Calculated properties

r2SCAN+rVV10 predicts that UBrCl4 (#2) has a m*_DOS (electrons) of 23 m₀, an effective DOS N_c (T = 300 K) of 2.7e+21 per cm³, an energy offset of the next same-spin conduction band of 0.15 eV, a density-of-states mass m_d* for holes of 31 m₀, an effective valence band density of states (300 K) of 4.3e+21 per cm³ and a splitting between the top valence band and the next same-spin band of 0.33 eV. DFT-HSE06 predicts that Na6Mg2(CO3)4(SO4) (#203) has a calculated electronic band gap of 6.58 eV. DFT-HSE06 predicts that MnPdO4 (#14) has a calculated minimum direct energy gap of 1.52 eV. DFT-r2SCAN gives K2TeO2F4 (#87) a calculated minimum direct band gap with spin-orbit coupling of 4.19 eV. r2SCAN+rVV10 predicts that Bi4SiTe7 (#164) has a ⟨q_Bader⟩(Bi) of 0.75 e, a ⟨q_Bader⟩(Si) of 0.47 e and a ⟨q_Bader⟩(Te) of -0.50 e. DFT-r2SCAN predicts that Y2Rh2In3 (C2/m) has an Y 4d partial density of states at the Fermi level per eV per Y atom of 0.59, a Rh 4d partial density of states at the Fermi level per eV per Rh atom of 0.32, an In 5s partial density of states at the Fermi level per eV per In atom of 0.039 and an In 5p partial density of states at the Fermi level per eV per In atom of 0.34. DFT-r2SCAN gives AcAg2BS4 (#23) a m*_DOS (electrons) of 0.59 m₀, an effective DOS N_c (T = 300 K) of 1.1e+19 per cm³, a CB1–CB2 separation of 1.54 eV, a hole effective mass of 0.49 m₀, a density-of-states mass m_d* for holes of 0.49 m₀ and an effective valence band density of states (300 K) of 8.7e+18 per cm³. r2SCAN+rVV10 predicts that CsAgZnCl5 (C2/c) has a ⟨q_Bader⟩(Cs) of 0.88 e, a ⟨q_Bader⟩(Ag) of 0.87 e, a ⟨q_Bader⟩(Zn) of 1.18 e and a ⟨q_Bader⟩(Cl) of -0.58 e. DFT-r2SCAN gives IrPt8 (#139) a bulk modulus under hydrostatic loading of 264 GPa. DFT-r2SCAN predicts that Cu3NbTeSe3 (#160) has an effective mass of electrons of 1.10 m₀. DFT-r2SCAN predicts that Nb2V3Mn (#166) has a total magnetic moment per atom of 0.00 μB per atom. r2SCAN+rVV10 shifted to the HSE06 gap gives CsAg2Br2Cl (#63) a refractive index along the a axis at 589 nm of 1.91, an index of refraction for b-polarized light (589 nm) of 1.90 and a refractive index n_c at 589 nm of 1.91. DFT-r2SCAN predicts that Hf2Ni2Ir2ZnAl (#115) has an average Bader volume per Hf atom of 12.1 Å^3, an average Bader volume per Ni atom of 14.0 Å^3, an average Bader volume per Ir atom of 23.8 Å^3, an average Bader volume per Zn atom of 11.9 Å^3 and an average Bader volume per Al atom of 6.5 Å^3. DFT-r2SCAN predicts that LiY4S5 (#87) has a color coordinate L* of 73, an a* of 13, a yellowness (b*) of 77 and a metric chroma C*_ab of 78. DFT-r2SCAN predicts that NiRhPd (#25) has a magnetisation μ_0M of 0.56 T and a Fermi-level spin polarization of -17 %. r2SCAN+U gives RbTl2UI6 (#146) a total magnetic moment per atom of 0.30 μB per atom. r2SCAN+rVV10 gives BiSc3Te2 (#71) an elastic stiffness constant C44 of 22.6 GPa, an elastic stiffness constant C55 of 71.4 GPa and an elastic stiffness constant C66 of 22.4 GPa. DFT-r2SCAN gives Cu3MnCr8Se16 (#160) a ⟨q_Bader⟩(Cu) of 0.50 e, a ⟨q_Bader⟩(Mn) of 1.14 e, a ⟨q_Bader⟩(Cr) of 1.25 e and a ⟨q_Bader⟩(Se) of -0.79 e. DFT-r2SCAN predicts that ruthenium monosilicide (#12) has a ratio of absorption cross-section to particle volume for a small sphere suspended in water at wavelengths of 400 to 700 nm of 10 μm²/μm³ and a ratio of absorption cross-section to particle volume for a small sphere suspended in water at wavelengths of 700 to 1350 nm of 6.3 μm²/μm³. DFT-r2SCAN gives La2Pt5Ge (#8) an interband ε_2 at 0.5 eV of 61, an interband ε_2 at 0.75 eV of 48, an interband ε_2 at 1 eV of 27, an interband ε_2 at 1.25 eV of 25, an interband ε_2 at 1.5 eV of 23 and an interband ε_2 at 2 eV of 18. DFT-r2SCAN gives CaRhCu4 (#216) an unscreened intraband plasma energy of 3.52 eV, a lowest-energy plasmon of 8.84 eV, a plasmonic figure of merit −ε′/ε″ at 633 nm of 0.48, an α_s (opaque sample) of 35 %, a daylight transmission at 10 nm thickness of 21 % and an interband ε_2 averaged over 800–2500 nm of 49. DFT-r2SCAN gives Pd6Si2B (#189) an interband ε_2 averaged over 800–2500 nm of 15. DFT-r2SCAN gives Hf3Cu2Al7 (#166) a real permittivity ε′ at 633 nm of 2.4 and an imaginary part of the relative permittivity at 633 nm of 28. r2SCAN+rVV10 predicts that K2MgZn2Se4 (C2/m) has a valence-band hole effective mass at an angle of 2° to c of 0.39 m₀, a m*_h,b of 7.2 m₀ and an effective hole mass along a direction tilted 2° from the normal to the b–c plane of 12 m₀.